Q: What does r2SCAN+rVV10 give for triclinic Hg6As2ICl2 (P-1)?
A: The ⟨q_Bader⟩(Hg) is 0.25 e, the ⟨q_Bader⟩(As) is 0.02 e, the ⟨q_Bader⟩(I) is -0.40 e and the ⟨q_Bader⟩(Cl) is -0.57 e.